Computed values

According to rev-vdW-DF2, solid Cr(C8H11N)(CO)3 (C8H11N has SMILES CN(C)c1ccccc1) (molecular crystal, space group P-1, 4 formula units per primitive cell) (remark: this method missed its lab check on differences between like compounds) has a zero-point energy change on sublimation of -4.7 kJ mol⁻¹.

At the rev-vdW-DF2 level, solid Mn(C7H11)(CO)3 (C7H11 has SMILES C=C(C)[CH-]C(=C)C) (molecular solid crystallizing in P21/m, primitive cell containing 2 formula units) (remark: this method missed its lab check on differences between like compounds) shows a zero-point energy change on sublimation of -3.2 kJ mol⁻¹.

At the rev-vdW-DF2 level, solid C4HF10Sb (SMILES FC(F)(F)[C](F)(F)[SbH][C](F)(F)C(F)(F)F) (disordered molecular crystal modeled as ordered, space group P21/c, 4 formula units in the primitive cell) (remark: this method missed its lab check on differences between like compounds) shows a zero-point energy change on sublimation of -1.5 kJ mol⁻¹.

According to rev-vdW-DF2, the sublimation 1/2 Al2(C4H11OSi)2(CH2SiMe3)4(s) → AlC12H33OSi3(g) (C4H11OSi has SMILES C[Si](C)(C)C[O-], CH2SiMe3 has SMILES C[Si](C)(C)[CH2-]) (molecular crystal, sp. gr. P-1, Z(primitive) = 2, assumed isotypic with the Ga analogue) (remark: this method missed its lab check on differences between like compounds) has a zero-point energy change on sublimation of -7.3 kJ mol⁻¹.

According to rev-vdW-DF2, the sublimation 1/2 Al2(C11H23NO3)2(Me)2(s) → AlC12H26NO3(g) (C11H23NO3 has SMILES COCCN(CC(C)(C)[O-])CC(C)(C)[O-]) (molecular crystal, space group P-1, Z = 1 in the primitive cell) (remark: this method missed its lab check on differences between like compounds) has a zero-point energy change on sublimation of -7.8 kJ mol⁻¹.

According to rev-vdW-DF2, solid Cu(C5H2F7N2)2 (C5H2F7N2 has SMILES N=C(C(F)=C([NH-])C(F)(F)F)C(F)(F)F) (molecular solid crystallizing in P-1, primitive cell containing 4 formula units) (remark: this method missed its lab check on differences between like compounds) has a zero-point energy change on sublimation of -2.4 kJ mol⁻¹.